compound & symmetry & system & method & remark & result \\
\hline
hexagonal La2O3 & P-3m1 & Hf on La's site next to N on O's site, charge 0, on the O site with 4 La at 2.37 to 2.45 Å & r2SCAN meta-GGA & such values missed their lab check & initial-state O 1s BE shift vs. the perfect crystal (avg. of 3 atoms, 2.2 Å from defect center) 0.45 eV; initial-state O 1s BE shift vs. the perfect crystal (avg. of 3 atoms, 3.9 Å from defect center) 0.00 eV; oxygen 1s initial-state chemical shift in binding energy, referenced to the perfect lattice and averaged over the 3 atoms in the lower-valued of 2 distinct sets lying 4.0 Å from the centre of the defect -0.16 eV; initial-state O 1s core-level binding energy shift relative to the pristine crystal for an atom 4.0 Å from the defect center (higher value of 2 inequivalent site types at that distance) 0.05 eV \\
HZO & Pc, #7 & Zr vacancy defect adjacent to a substitutional Ta impurity at the Hf site, polar orthorhombic phase, Hf and Zr in alternate (001) planes, charge -1 & r2SCAN meta-GGA & such values missed their lab check & O 1s binding energy shift relative to defect-free bulk in the initial-state approximation (single atom 4.8 Å from the defect centre) -0.07 eV \\
m-hafnium dioxide & - & substitutional Ti impurity at the Hf site adjacent to a substitutional Si impurity at the Hf site, charge 0 & r2SCAN meta-GGA & such values missed their lab check & O 1s binding energy shift relative to defect-free bulk in the initial-state approximation (single atom 4.3 Å from the defect centre) -0.70 eV \\